crystal & symmetry & functional & bandgap difference (lowest direct − fundamental, DD-r2SCANH) [eV] \\
\hline
Pb2MgTeO6 & Fm-3m & DD-r2SCANH with spin-orbit coupling & 0.00 \\
ScAcO3 & R-3c & DD-r2SCANH with spin-orbit coupling & 0.00 \\
sodium aluminum molybdate (NaAlMo₂O₈) & P3̄m1 & DD-r2SCANH with spin-orbit coupling & 0.09 \\
GaHfF₇ & Cmme & DD-r2SCANH with spin-orbit coupling & 0.07 \\
KTl₂BiCl₆ & R3̄ & DD-r2SCANH with spin-orbit coupling & 0.17 \\
Li₅H₄F & R3m & DD-r2SCANH & 0.26 \\
calcium diiodide (CaI₂) & P3̄m1 & DD-r2SCANH with spin-orbit coupling & 0.72 \\
Cu₄TiTe₄ & I4̄2m & DD-r2SCANH with spin-orbit coupling & 0.24 \\
K2ScReO6 & Fm-3m & DD-r2SCANH with spin-orbit coupling & 0.00 \\
TlZnMoO4(OH) & C2/m & DD-r2SCANH with spin-orbit coupling & 0.33 \\
BaScBr₅ & C2/c & DD-r2SCANH with spin-orbit coupling & 0.00 \\
PbCd(CO₃)₂ & R3̄ & DD-r2SCANH with spin-orbit coupling & 0.15 \\